Computed values

* MnGa4O8 (C2/m): HSE06 hybrid DFT theoretical E_g 3.30 eV
* CuScSe2 (I-42d): HSE06 hybrid DFT theoretical E_g 2.10 eV